Compound	Symmetry	System	Functional	Remark	Result
clean β-Si₃N₄(0001) surface	-	surface N atom (bonded to 2 Si, and to Al of the adsorbate; 0.3 Å below the adsorbate-free surface's top heavy atom) beside intact adsorbed AlCl3, areal coverage of 0.67 per square nanometer	r2SCAN on r2SCAN+rVV10 geometries	the surface is metastable, as it has a lower form; at best metastable, as a reacted form is lower	N Bader charge (ground state) -2.31 e; net Bader charge of the core-ionized nitrogen atom, core-hole charge included -1.71 e
SiO₂(101) (α-cristobalite, single SiOH: 4.9 nm⁻²)	-	N atom (in C8H23HfN4; bonded to N, 2 C and Hf) of the adsorbed product of the step O-Hf(NEtMe)3* + Me2NNH2 → O-Hf(NEtMe)2(NHNMe2)* + HNEtMe (earlier: Hf(NEtMe)4 binds at O-H and loses NEtMe as HNEtMe), areal coverage of 0.61 per square nanometer	r2SCAN on r2SCAN+rVV10 geometries	the product may have lower forms	N Bader charge (ground state) -0.86 e; net Bader charge of the core-ionized nitrogen atom, core-hole charge included -0.91 e; core-hole-induced increase in the adsorbate's Bader electron count (overestimates CT) 0.12
clean (101̄0) surface of GaN	-	surface N atom (bonded to H and 3 Ga; level with the adsorbate-free surface's top heavy atom) beside reacted H2S (split into SH (on Ga) and H (on N)), areal coverage of 1.01 per square nanometer	r2SCAN on r2SCAN+rVV10 geometries	other products may be lower	N Bader charge (ground state) -1.48 e; net Bader charge of the core-ionized nitrogen atom, core-hole charge included -1.31 e
wurtzite AlN	P63mc	Al on N's site, charge +2	r²SCAN	leaves out electrons in basins with no nucleus	N Bader charge (one atom, 3.4 Å from the defect center) -2.38 e; N Bader charge (one atom, 3.5 Å from the defect center) -2.40 e; mean QTAIM charge q(Al) of 2 atoms 4.4 Å from the centre of the defect 2.39 e; N Bader charge (one atom, 4.5 Å from the defect center) -2.45 e